Simulation summary

1. cubic InSb (No. 216), boron replacing indium at the intrinsic stacking fault on the (111) plane, charge 0: r2SCAN (VASP) (remark: not checked against measurements; the reference site may not be converged; no larger than its uncertainty) change in the fault energy per 1% of sites (of the In sites, estimated for a dilute random solution) 0.3 mJ/m²
2. cubic Ag (No. 225), osmium on a silver site at a coherent twin boundary (CTB) on (111): r²SCAN (remark: this method missed its lab check) change in the fault energy per 1% of sites (estimated for a dilute random solution) 2.0 mJ/m²
3. cubic Ir (No. 225), gallium on an iridium site at a coherent twin boundary (CTB) on (111): r²SCAN (remark: this method missed its lab check) change in the fault energy per 1% of sites (estimated for a dilute random solution) -6.9 mJ/m²
4. cubic Al (No. 225), hafnium on an aluminum site at a coherent twin boundary (CTB) on (111): r2SCAN (VASP) (remark: this method missed its lab check; the reference site may not be converged; no larger than its uncertainty) change in the fault energy per 1% of sites (estimated for a dilute random solution) 1.8 mJ/m²
5. Au (Fm-3m), Mg on Au's site at the intrinsic stacking fault on (111): r2SCAN (VASP) (remark: this method missed its lab check) change in the fault energy per 1% of sites (estimated for a dilute random solution) -1.1 mJ/m²
6. hexagonal Re (No. 194), sulfur on a rhenium site at an I2-type (0001) stacking fault: r²SCAN (remark: this method missed its lab check; the reference site may not be converged; a lower structure may be missing) change in the fault energy per 1% of sites (estimated for a dilute random solution) 19.6 mJ/m²
7. cubic Cu (No. 225), tungsten at a substitutional copper site at the extrinsic stacking fault on the (111) plane: r²SCAN (remark: this method missed its lab check) change in the fault energy per 1% of sites (estimated for a dilute random solution) 3.4 mJ/m²
8. hexagonal Hf (No. 194), bismuth on a hafnium site at an I2-type (0001) stacking fault: r²SCAN (remark: this method missed its lab check) change in the fault energy per 1% of sites (estimated for a dilute random solution) -36.6 mJ/m²
9. GaAs (F-43m), Tl on Ga's site at the coherent twin boundary on (111), a rotation twin, charge 0: r2SCAN (VASP) (remark: not checked against measurements; no larger than its uncertainty) change in the fault energy per 1% of sites (of the Ga sites, estimated for a dilute random solution) -0.1 mJ/m²
10. hexagonal Ru (No. 194), Rh solute atom at an Ru lattice site near the I1 SF on (0001): r²SCAN (remark: this method missed its lab check; the reference site may not be converged) change in the fault energy per 1% of sites (estimated for a dilute random solution) -3.9 mJ/m²
11. cubic Pt (No. 225), titanium replacing platinum at the intrinsic stacking fault on the (111) plane: r²SCAN (remark: this method missed its lab check) change in the fault energy per 1% of sites (estimated for a dilute random solution) -5.8 mJ/m²
12. hexagonal Zr (No. 194), phosphorus on a zirconium site at an I2-type (0001) stacking fault: r²SCAN (remark: this method missed its lab check) change in the fault energy per 1% of sites (estimated for a dilute random solution) -27.1 mJ/m²
13. hexagonal Ti (No. 194), silver on a titanium site at an I2-type (0001) stacking fault: r²SCAN (remark: this method missed its lab check; this method probably overstates the magnetism) change in the fault energy per 1% of sites (estimated for a dilute random solution) -22.9 mJ/m²